First-principles data

Calculations on a complex of a magnesium dopant on a silicon site and a vanadium dopant on a silicon site in 4H-carborundum (4H polytype, charge -2, spin 1/2, on the quasi-cubic site of Si and the quasi-cubic site of Si, about C1 symmetry, nucleus: V with 4 C at 1.85 to 2.01 Å, part of the defect and with the most spin) with HSE06 (remark: transition-metal guests' couplings missed their lab check; the orbital term is left out, and may be large) yield an isotropic ⁵¹V hyperfine coupling a of -70.3 MHz and an axial ⁵¹V hyperfine coupling b (A∥ = a + 2b) of -92.0 MHz.